amorphous SiO2 surface bearing 4.1 OH groups per nm², reaction O-[C4H12NSi]* + Ru(EtCp)(NC4H4) → O-Ru(NC4H4)* + [C4H12NSi]EtCp (Ru(EtCp)(NC4H4) = (ethylcyclopentadienyl)(pyrrolyl)ruthenium) at a full inhibitor layer of bis(dimethylamino)dimethylsilane (bound by SiMe2(NMe2)2 + H* → SiC4H12N* + C2H7N; 2.1 per nm²), A = 1.45 nm² per cell by HSE06-D3(BJ)//r²SCAN+rVV10 (remark: not checked against measurements; a higher saddle may lie on the way; from a constrained structure, not a true saddle; one patch of a glass that a learned potential made; the slab has a lower form) → E_TS relative to the separated reactants 3.21 eV, activation energy from the adsorbed state 3.93 eV